| crystal | symmetry | functional | result |
|---|---|---|---|
| Ni5Ge | C2/m | r²SCAN | mean Bader basin volume (Ni) 10.6 Å³; mean Bader basin volume (Ge) 12.3 Å³ |
| ErMnSn2 | Pbam | r²SCAN | mean Bader basin volume (Er) 17.6 Å³; mean Bader basin volume (Mn) 15.1 Å³; mean Bader basin volume (Sn) 28.8 Å³ |
| Ba2ZnGa4Ge3 | P-4m2 | r²SCAN | mean Bader basin volume (Ba) 26.1 Å³; mean Bader basin volume (Zn) 19.5 Å³; mean Bader basin volume (Ga) 20.2 Å³; mean Bader basin volume (Ge) 24.6 Å³ |
| C2H8Cl2CoN4S2 | Cc | r2SCAN+rVV10 | mean Bader basin volume (Co) 12.8 Å³; mean Bader basin volume (C) 6.2 Å³; mean Bader basin volume (N) 16.2 Å³; mean Bader basin volume (H) 3.2 Å³; mean Bader basin volume (S) 28.8 Å³; mean Bader basin volume (Cl) 32.4 Å³ |
| FeIr5Al4 | P4/mmm | r²SCAN | mean Bader basin volume (Fe) 9.4 Å³; mean Bader basin volume (Ir) 21.7 Å³; mean Bader basin volume (Al) 4.1 Å³ |
| CuZn8 | I4/mmm | r²SCAN | mean Bader basin volume (Cu) 13.5 Å³; mean Bader basin volume (Zn) 13.8 Å³ |
| ordered Sc2PdIn0.5Ga0.5 | R-3m | r²SCAN | mean Bader basin volume (Sc) 11.7 Å³; mean Bader basin volume (Pd) 27.1 Å³; mean Bader basin volume (In) 26.7 Å³; mean Bader basin volume (Ga) 26.5 Å³ |
| K3TlY2O6 | C2/m | r²SCAN | mean Bader basin volume (K) 18.2 Å³; mean Bader basin volume (Tl) 17.0 Å³; mean Bader basin volume (Y) 12.6 Å³; mean Bader basin volume (O) 15.7 Å³ |
| C16H11AgF2N3O2P | P-1 | r2SCAN+rVV10 | mean Bader basin volume (F) 15.6 Å³ |
| (NH4)2PO2NH2S | P-1 | r2SCAN+rVV10 | mean Bader basin volume (P) 4.7 Å³; mean Bader basin volume (O) 18.0 Å³; mean Bader basin volume (N) 17.4 Å³; mean Bader basin volume (H) 2.8 Å³; mean Bader basin volume (S) 34.6 Å³ |
| CaAuSi | P6_3/mmc | r²SCAN | mean Bader basin volume (Ca) 13.9 Å³; mean Bader basin volume (Au) 30.2 Å³; mean Bader basin volume (Si) 21.6 Å³ |
| C8H12IN3 | P-1 | r2SCAN+rVV10 | mean Bader basin volume (C) 9.4 Å³; mean Bader basin volume (H) 6.4 Å³; mean Bader basin volume (N) 15.2 Å³; mean Bader basin volume (I) 57.8 Å³ |
| Sc2NiSi | P2_1/m | r²SCAN | mean Bader basin volume (Sc) 11.7 Å³; mean Bader basin volume (Ni) 21.4 Å³; mean Bader basin volume (Si) 25.2 Å³ |
| LuTaO4 | P2_1/c | r²SCAN | mean Bader basin volume (Lu) 11.8 Å³; mean Bader basin volume (Ta) 9.0 Å³; mean Bader basin volume (O) 13.0 Å³ |
| MgPtTe2 | Immm | r2SCAN+rVV10 | mean Bader basin volume (Mg) 6.6 Å³; mean Bader basin volume (Pt) 27.9 Å³; mean Bader basin volume (Te) 36.5 Å³ |
| MgCuAu2 | P4/mmm | r²SCAN | mean Bader basin volume (Mg) 5.3 Å³; mean Bader basin volume (Cu) 12.9 Å³; mean Bader basin volume (Au) 22.4 Å³ |